Simulation summary

Formula & Case & Method & Remark & Magnitude of the change on doping in the vacuum-level step [eV] \\
\hline
M-phase (P21/c) ZrO2 (-111) film with 6 layers of metal ions and vacuum on both sides & with 2 H2O taken up on each face, doped with 1 Ge for Zr per 44 Å² cell, dopants in the middle layers & LDA on r²SCAN+rVV10 geometries & not checked against measurements; sensitive to the arrangement of H & 0.00 \\